Computed values

compound; symmetry; functional; result
monoclinic C4HfNb5; C2/m; r2SCAN; "stiffness coefficient c11 407 GPa; stiffness coefficient c12 125 GPa; stiffness coefficient c13 162 GPa; stiffness coefficient c22 450 GPa; stiffness coefficient c23 148 GPa; stiffness coefficient c33 384 GPa"
Sr2Ni2Zn15; R-3m; r2SCAN; "width of the hyperbolic region 0.00 eV; absorptive part ε2 of the interband dielectric function averaged from 800 to 2500 nm 60"
tetragonal Ge2MnVY; I-4m2; r2SCAN; "site-projected magnetic moment of Y -0.11 μ_B; site-projected magnetic moment of V -1.96 μ_B; site-projected magnetic moment of Mn 3.40 μ_B"
monoclinic C12H14N2NiO4; C2/c; r²SCAN+rVV10 shifted to the HSE06 gap; "refractive index n along [010] at λ = 589 nm 1.65; refractive index approximately perpendicular to (001) at a wavelength of 589 nm 1.72; n(589 nm) at 8° from the a axis 1.79"